Calculated properties

* Ni7Sn (P-6m2, No. 187), -1.2% biaxial strain parallel to (0001): r2SCAN meta-GGA (0001) out-of-plane strain 0.943 %